First-principles data

r2SCAN on HSE06 geometries predicts that Cu_{i}–Y_{Hf} in monoclinic hafnium dioxide (space group P2_1/c) (charge +1, spin 1/2, about C1 symmetry, nucleus: Y with 7 O at 2.16 to 2.34 Å, part of the defect, 3.0 Å from the atom with the most spin) (remark: hardly checked against measurements for such a metal; the isotropic part lacks core polarization) has a ⁸⁹Y Fermi contact coupling a_iso of 1.34 MHz and an A_dip(⁸⁹Y) (A∥ = A_iso + 2A_dip) of 0.05 MHz.